Within r2SCAN, the B-P pair (B_Si–P_Si) in alpha-quartz SiO2 [P3221, #154] (net spin 0 μB at charge 0 and 1 μB at charge -1, in a metastable form at charge 0) (remark: one charge is never the lowest (negative U); such energies were too low in their lab check) is found to have a vertical photoionization energy (electron release from charge -1) of 3.66 eV and a vertical emission energy if radiative (hole capture at charge -1) of 2.95 eV.
Within r2SCAN, an Ir-on-Zr substitution in monoclinic ZrO2 (net spin 1 μB at charge -4 and 0 μB at charge -5) (remark: it has rearranged away from the named sites; one charge is never the lowest (negative U); such energies were too low in their lab check) is found to have a vertical photoionization energy (electron release from charge -5) of 1.57 eV.
Within HSE06, a Sr-on-Ga substitution in monoclinic Ga2O3 (on the Ga site with 6 O neighbours at a mean 2.00 Å, net spin 1 μB at charge +2 and 2 μB at charge +1) (remark: the same atoms are lower as another defect; the spin is unsure; may be a broken-symmetry spin state; the host also self-traps holes; such energies were too low in their lab check) is found to have a vertical photoionization energy (hole release from charge +2) of 1.77 eV.
Within HSE06, Sr on Hf's site in HfZrO4 [Pc] (net spin 1 μB at charge -1 and 0 μB at charge -2) (remark: one charge is never the lowest (negative U); the host also self-traps holes; such energies were too low in their lab check) is found to have a vertical photoionization energy (hole release from charge -1) of 2.68 eV.
The Ca-vacancy pair (Ca_Hf–V_O) in baddeleyite-type HfO2 (on the O site with 3 Hf neighbours at a mean 2.08 Å, net spin 0 μB at charge +2 and 1 μB at charge +1, in a metastable form at charge +2) was studied in HSE06 (remark: may be a broken-symmetry spin state; one charge is never the lowest (negative U); the host also self-traps holes; such energies were too low in their lab check), where its vertical photoionization energy (hole release from charge +2) equals 1.53 eV.